Calculated properties

| Crystal | Case | Functional | Remark | Result |
|---|---|---|---|---|
| the gas-phase reaction InMe2Br → InMeBr + Me | - | r²SCAN-D4//PBE0-D3(BJ) | not checked against measurements | bond dissociation energy at 298 K (as an enthalpy) 232.2 kJ mol⁻¹ |
| gaseous SiMeCl2 | name: dichloro(methyl)silicon | ωB97M-V//ωB97X-D3(BJ) | - | Si 3p contribution to the orbital from which the electron is removed in vertical ionisation 42 %; Cl 3p contribution to the orbital from which the electron is removed in vertical ionisation 23 %; Si 3s contribution to the orbital from which the electron is removed in vertical ionisation 19 %; C 2p contribution to the orbital from which the electron is removed in vertical ionisation 6 %; contribution from outside the free atoms' occupied shells to the orbital emptied by vertical ionisation 5 %; √⟨r²⟩ of the orbital emptied upon vertical ionization 1.8 Å |
| amorphous InGaZnO4 with 6.9 OH per nm² | C atom (bonded to H, O and 2 C) of intact adsorbed AlMe2(OiPr), coverage 0.86 per nm² | HSE06 ΔSCF on r²SCAN+rVV10 geometries | its lab check passed, but had no case like this; one small patch, and a learned potential made the glass; the surface is metastable, as it has a lower form; a bond of the surface opens | C 1s core ionization energy (relative to the vacuum level of the surface with no adsorbate, calibrated using one experimental peak) 291.50 eV |
| the aqueous cleavage of the Ge-Ge bond of GeH2(GeH3)-GeH3 (a cluster model of germanium) by NH3 | 3 further explicit waters, etchant at 1 mol/L, direct path with no adduct | LC-ωPBE-D3(BJ)/SMD//B3LYP-D4 | this method missed its lab check | Gibbs energy change ΔG for forming the prereaction complex from the separated reactants at 25 °C 24.9 kJ mol⁻¹; Gibbs energy of the first intermediate relative to the separated reactants (with the bond broken and a new group on the center, 25 °C) 148.8 kJ/mol; free energy of intermediate 2, with the bond cleaved and a new group on the centre, relative to the isolated reactants at 25 °C 150.3 kJ mol⁻¹; free energy of the third activated complex (H transfer) relative to the sum of the individual reactant free energies at 25 °C 162.4 kJ mol⁻¹; Gibbs energy ΔG of the post-reactive complex relative to the reactants at infinite separation (25 °C) 55.7 kJ mol⁻¹ |